Simulation summary

LaCoSi in I41md, on the lattice of LaPdSi; r²SCAN+rVV10; electronic DOS in a window of about ±0.2 eV centered on the Fermi energy: 1.025 states/eV per atom
HgNi in Pm$\bar{3}$m, No. 221; vdW-DF3-opt2; electronic DOS in a window of about ±0.2 eV centered on the Fermi energy: 0.603 states/eV per atom; average electron speed at the Fermi level: 5.571 10⁵ m/s
ZrPd$_{2}$Zn in P6$_{3}$/mmc, No. 194; optB86b-vdW; electronic DOS in a window of about ±0.2 eV centered on the Fermi energy: 0.546 states/eV per atom
Ti5VNiPd in Pmm2, +4.5% biaxial strain in the (100) plane; r²SCAN; electronic DOS in a window of about ±0.2 eV centered on the Fermi energy: 1.099 states/eV per atom; energy relative to the unstrained structure: 44.59 meV atom⁻¹; average in-plane stress (tensile positive): 9.603 GPa